Calculated properties

ReAlSi [I4mm], temperature: 300; Boltzmann equation in r²SCAN+rVV10; r²SCAN+rVV10 κl,avg at T = 300 K 25.1 W/(m K); worst-direction phonon thermal conductivity kph at 300 K (Boltzmann transport, r2SCAN) 23.95 W/(m K); highest-to-lowest directional ratio of lattice thermal conductivity κl at 300 K obtained by solving the BTE with r2SCAN force constants 1.07; mean relative spectral width of the phonon modes at 300 K from Boltzmann transport theory at the r²SCAN level 0.60 %; proportion of κL due to wave-like phonon tunnelling at 300 K (Boltzmann equation, r2SCAN) 0.28 %
MgAl3 [Pm-3m], spin-orbit: if heavy; anisotropic Eliashberg theory in r²SCAN; anisotropic Eliashberg Tc (r2SCAN, with any spin-orbit correction) 0.4 K
ScZrRu2 [Fm-3m]; r²SCAN; bulk modulus K 177 GPa
YRu2Sb [Fm-3m]; r²SCAN; shear modulus 89 GPa; elastic modulus 227 GPa
KMoSbO5 [P21/c]; the Bethe-Salpeter equation (on r²SCAN's bands); BSE binding energy of the lowest singlet exciton 1.310 eV; energy of the lowest singlet exciton relative to the lowest triplet 352.1 meV; oscillator strength of the first bright exciton along its strongest polarization direction 2.7 per nm³; total oscillator strength of the lowest bright exciton 0.89 per nm³; splitting between the lowest singlet and the first non-dark singlet 169 meV; energy separation from S1 to the first bright excitonic state 169 meV
YFe3 [R-3m]; r²SCAN; ρ 6.75 g cm⁻³; energy above the lowest-energy combination of other phases 28 meV per atom; energy of cohesion 4.52 eV per atom; N(EF) 0.58 per eV per atom
BaPd5Sb4 [I-4], (310) surface; GGA-PBEsol; vacuum work function 4.09 eV
La3Ag3Sc4Ge6O24 [I4122], temperature: 300; Boltzmann equation in r²SCAN; mode-averaged phonon linewidth normalized by frequency at 300 K with the r2SCAN meta-GGA 2.6 %; proportion of κL due to wave-like phonon tunnelling at 300 K (Boltzmann equation, r2SCAN) 33.94 %